Simulation summary

amorphous InGaZnO4 (cooled at 270 K/ps), O atom (bonded to 1 In and 3 Zn at 1.94 to 2.22 Å), defect-free, quenched sample 5; LAK on r2SCAN geometries (remark: such values missed their lab check; a learned potential made the glass; the sign means little, as η is near 1); C_Q(¹⁷O): 1.44 MHz